Simulation summary

formula; space group; system; theory; result
orthorhombic zirconium titanium lead oxide ZrTiPbO2; Cmcm, no. 63; -; BEEF-vdW; "density of states within about 0.2 eV of the Fermi energy 0.605 states/eV per atom; spin polarization near E_F 57.98 %; largest single-site spin moment (m_max) 0.924 μ_B"
orthorhombic MoRh intermetallic; Cmmm, no. 65; -; PBEsol; "density of states within about 0.2 eV of the Fermi energy 0.919 states/eV per atom; mean magnitude of the group velocity on the Fermi surface 3.487 10⁵ m/s; ħω_p (directional average) 5.342 eV; ρ × λ (directional average) 8.030 10⁻¹⁶ Ω m²"
tetragonal La4ZnIn intermetallic; P4/mmm, no. 123; -; HSE06; density of states within about 0.2 eV of the Fermi energy 1.092 states/eV per atom
hexagonal CrRh2 intermetallic; P63/mmc, no. 194; biaxial ε_∥ = -1%, (11-20) plane; SCAN+rVV10; "density of states within about 0.2 eV of the Fermi energy 0.712 states/eV per atom; E_strained − E_unstrained 5.391 meV/atom; average in-plane stress (σ_xx + σ_yy)/2 (tensile > 0) -6.348 GPa"
Zr6BSi2; P-62m; on the lattice of Ti6BSi2; LDA; density of states within about 0.2 eV of the Fermi energy 0.826 states/eV per atom
tetragonal palladium chloride PdCl4; I41md, no. 109; -; PBEsol; density of states within about 0.2 eV of the Fermi energy 0.812 states/eV per atom
tetragonal yttrium iron zinc carbide Y2FeZnC; P4/mmm, no. 123; ε = +3.6% along [110], all other strain components zero; vdW-DF3-opt1; "density of states within about 0.2 eV of the Fermi energy 0.445 states/eV per atom; E_strained − E_unstrained 10.43 meV/atom; uniaxial tensile stress (negative in compression) 5.624 GPa"
Nb2Ga; P-62m; -; r²SCAN; density of states within about 0.2 eV of the Fermi energy 0.586 states/eV per atom
orthorhombic Au3Cu5 intermetallic; Cmmm, no. 65; biaxial ε_∥ = -1.2%, (001) plane; HISS+SOC; "density of states within about 0.2 eV of the Fermi energy 0.247 states/eV per atom; E_strained − E_unstrained 1.617 meV/atom; average in-plane stress (σ_xx + σ_yy)/2 (tensile > 0) -1.692 GPa"
orthorhombic ordered VMo0.75W0.25; Fmmm, no. 69; -; HISS; density of states within about 0.2 eV of the Fermi energy 0.627 states/eV per atom
hexagonal TaPdCu intermetallic; P-6m2, no. 187; at the lattice parameters of TaNiCu; PBEsol; "density of states within about 0.2 eV of the Fermi energy 0.556 states/eV per atom; mean magnitude of the group velocity on the Fermi surface 5.451 10⁵ m/s; ħω_p (directional average) 6.560 eV; ħω_p,ab 5.968 eV; c-axis Drude plasma frequency 7.607 eV; ρ × λ (directional average) 7.443 10⁻¹⁶ Ω m²"
tetragonal iron zinc germanide Fe6ZnGe; P4/mmm, no. 123; -; LDA; "density of states within about 0.2 eV of the Fermi energy 0.676 states/eV per atom; spin polarization near E_F -1.49 %; largest single-site spin moment (m_max) 2.339 μ_B"
orthorhombic Na4In2PSb; Amm2, no. 38; -; LDA; density of states within about 0.2 eV of the Fermi energy 0.504 states/eV per atom
orthorhombic Cd2Ag3 intermetallic; Immm, no. 71; ε_[001] = -3%, uniaxial; LDA (VWN); density of states within about 0.2 eV of the Fermi energy 0.282 states/eV per atom
hexagonal LuYPd4Al2 intermetallic; P-6m2, no. 187; -; HISS; density of states within about 0.2 eV of the Fermi energy 0.456 states/eV per atom
cubic Rh3Sn intermetallic; Pm-3m, no. 221; -; HSE06; "density of states within about 0.2 eV of the Fermi energy 0.549 states/eV per atom; mean magnitude of the group velocity on the Fermi surface 5.194 10⁵ m/s"